Calculated properties

Crystal	Symmetry	Functional	Result
Y3PdAg2In3	P-62m, no. 189	r2SCAN meta-GGA	Y 4d projected DOS at the Fermi level (states/eV per Y atom) 0.74; Pd 4d projected DOS at the Fermi level (states/eV per Pd atom) 0.14; Ag 4d projected DOS at the Fermi level (states/eV per Ag atom) 0.048; In 5s projected DOS at the Fermi level (states/eV per In atom) 0.028; In 5p projected DOS at the Fermi level (states/eV per In atom) 0.40
TbP5O14	P21/c, no. 14	r2SCAN meta-GGA	formation energy -2.54 eV/atom
BaMnIrAs2	I-4m2, no. 119	r2SCAN meta-GGA	unsigned on-site spin magnetic moment (Mn, w/ SOC) 3.52 μ_B
Rb3TaS4	Pnma, no. 62	r²SCAN+rVV10	rubidium 4p occupation number per atom 6.0; barycentre of the filled part of the Rb 4p band referenced to the valence band edge E_v -9.91 eV; tantalum 5d occupation number per atom 3.7; sulfur 3p occupation number per atom 4.9; barycentre of the filled part of the S 3p band referenced to the valence band edge E_v -1.34 eV
Sr2TaNbO6	Fm-3m	r2SCAN meta-GGA	formation energy -3.12 eV/atom
InMoS2	P63/mmc, no. 194	r²SCAN+rVV10	formation energy -0.67 eV/atom
LiAl(NH2)4 (lithium tetraamidoaluminate)	P21/c, no. 14	r²SCAN+rVV10	46 component of the elastic stiffness tensor in Voigt notation -0.2 GPa
C6H18Cl2N2O4	P1, no. 1	r²SCAN+rVV10	carbon 2p occupation number per atom 2.6; barycentre of the filled part of the C 2p band referenced to the valence band edge E_v -4.60 eV; hydrogen 1s occupation number per atom 0.5; barycentre of the filled part of the H 1s band referenced to the valence band edge E_v -5.35 eV; oxygen 2p occupation number per atom 4.8; barycentre of the filled part of the O 2p band referenced to the valence band edge E_v -3.36 eV
tetragonal CsAgCl2	-	r²SCAN+rVV10	electron band mass 0.37 m_0
Ag3NiCl8	C2/m	HSE06 hybrid DFT	calculated minimum vertical gap between the valence and conduction bands 1.11 eV
La4Pd3Te8	P-4m2, no. 115	r²SCAN+rVV10	DOS at E_F 0.14 per eV per atom
LiCa2Pt4Si3	P-4m2, no. 115	r2SCAN meta-GGA	mean atomic volume 17.3 A^3/atom
ordered CsPbBr0.5Cl2.5	Amm2, no. 38	r²SCAN+rVV10 shifted to the HSE06 gap	RI (long-wavelength limit) 1.93; ion-clamped dielectric constant 3.73; index of refraction n for 589 nm light 2.02; birefringence Δn at long wavelengths 0.058; Δn at 589 nm 0.082; V-number 12
CaLa2Co9	R-3m, no. 166	r2SCAN meta-GGA	shortest Co–Co bond length 2.34 angstrom; first-neighbor distance r(Ca–Co) 2.97 angstrom; first-neighbor distance r(La–Co) 3.02 angstrom
LaEuH5	I41md, no. 109	r2SCAN meta-GGA	ε″ (interband, 3 eV) 0.98; ε″ (interband, 5 eV) 5.9
Mg2TaN3	C2/c	r2SCAN meta-GGA	electron band mass 0.64 m_0